monoclinic CaHf3N6Zr2 (C2/m, no. 12) by r2SCAN => single-crystal elastic constant C46 -8.6 GPa
tetragonal CuIn2La (I4/mmm, no. 139) by r2SCAN => single-crystal elastic constant C11 106 GPa, single-crystal elastic constant C12 46.6 GPa, single-crystal elastic constant C13 39.4 GPa, single-crystal elastic constant C33 87.9 GPa, single-crystal elastic constant C44 33.1 GPa, single-crystal elastic constant C66 36.8 GPa
BiSnF5 (Cm) by r2SCAN => single-crystal elastic constant C46 -11.9 GPa
VPt6Ga (P4/mmm) by r2SCAN => single-crystal elastic constant C11 347 GPa, single-crystal elastic constant C12 196 GPa, single-crystal elastic constant C13 198 GPa, single-crystal elastic constant C33 339 GPa, single-crystal elastic constant C44 97.7 GPa, single-crystal elastic constant C66 109 GPa